DFT results

compound; space group; system; method; remark; result
3C-silicon carbide; F-43m; N in an interstitial position, 3C polytype, charge 0, spin 1/2, about C2v symmetry, nucleus: C with 4 Si at 1.90 to 1.92 Å, 3.08 Å from the atom with the most spin, mean of 2 alike; DD-PBE0 on HSE06 geometries; -; "isotropic ¹³C hyperfine coupling a 5.42 MHz; axial ¹³C hyperfine coupling b (A∥ = a + 2b) 1.04 MHz; net spin on the atom (in its Voronoi cell) 0.009 electrons"
α-quartz silica; P3221; B at the Si position neighboring C at the O position, charge 0, spin 1/2, about C1 symmetry, nucleus: C with 1 O at 1.38 Å, 1 B at 1.55 Å and 1 Si at 1.85 Å, part of the defect and with the most spin; r²SCAN on HSE06 geometries; in a test radical the isotropic part was over 25% off the all-electron value; "isotropic ¹³C hyperfine coupling a 133 MHz; axial ¹³C hyperfine coupling b (A∥ = a + 2b) 75.2 MHz"
zinc-blende SiGe; F-43m; C on Si's site next to a vacancy of Si, an ordered alloy, charge -1, spin 1/2, about Cs symmetry, nucleus: C with 4 Ge at 2.07 to 2.09 Å, part of the defect, 4.51 Å from the atom with the most spin; r²SCAN on HSE06 geometries; "the ground state is unsure; may be spin-contaminated; rough, as it's sensitive to the k-mesh; in a test radical the isotropic part was over 25% off the all-electron value"; "isotropic ¹³C hyperfine coupling a -21.8 MHz; axial ¹³C hyperfine coupling b (A∥ = a + 2b) -1.77 MHz"
diamond (carbon); -; substitutional As impurity neighboring a single vacancy, charge +1, spin 1, about D3d symmetry, nucleus: C with 4 C at 1.54 to 1.56 Å, 1.54 Å from the atom with the most spin, mean of 6 alike; DD-PBE0 on HSE06 geometries; -; "isotropic ¹³C hyperfine coupling a -3.41 MHz; axial ¹³C hyperfine coupling b (A∥ = a + 2b) 0.53 MHz; net spin on the atom (in its Voronoi cell) 0.002 electrons"